## cyclo[C(CHCO)CHCHCHCH]* → cyclo[C(CH)CHCHCHCH]* + CO* on the Rh(100) surface
optB88-vdW//rev-vdW-DF2 results
remark: the same calculation in rev-vdW-DF2 missed its lab check
activation barrier from the adsorbed reactant: 0.55 eV

## reaction (Cp)* → cyclo[CCHCHCHCH]* + H* on Mo/Si-terminated tetragonal MoSi2(110)
rev-vdW-DF2 results
remark: this method missed its lab check
activation barrier from the adsorbed reactant: 0.89 eV

## HI(a) → H(a) + I(a) step on a tetragonal WSi2(112) slab with Si termination and a pre-existing F adlayer of 14.5 atoms per nm², in-plane cell area 1.24 nm²
RPBE//rev-vdW-DF2 results
remark: the surface itself rearranges; the layer rearranges into a lower form than its reference; the layer has a lower arrangement that the search missed; counts from the reactant's rearranged layer; the top may be too high, as its layer is in a higher form than the reactant's; may include a further rebuilding of the surface
activation barrier from the adsorbed reactant: 1.31 eV

## reaction chd* → cyclo[CH2CHCHCHCHCH]* + H* on Ru(0001) precovered with 1.3 dmpd per nm², 1.59 nm² cell, chd: 1,3-cyclohexadiene, dmpd: 2,4-dimethylpentadienyl
rev-vdW-DF2 results
remark: this method missed its lab check on clean surfaces' barriers
activation barrier from the adsorbed reactant: 0.15 eV